## Cu7Si (Fm-3m)
r²SCAN results
total magnetic moment per atom: 0.0 Bohr magnetons per atom

## TaS (P-6m2)
r2SCAN+rVV10 results
cell volume per atom: 15 A^3/atom

## CuAu-ordered InGaSb2 (P-4m2), start: HSE06
G0W0@HSE06 results
minimum direct G0W0 band gap (HSE06 starting point): 0.47 eV
E_g^dir − E_g (HSE06+G0W0): 0.00 eV
observed: Ga0.5In0.5Sb (alloy, F-43m): band gap = 0.43 eV

## Be2GeSiN4 (I-4)
the study of doping limits (r2SCAN+rVV10, against HSE06's band edges) results
n-type Fermi-level limit below E_C: 1.27 eV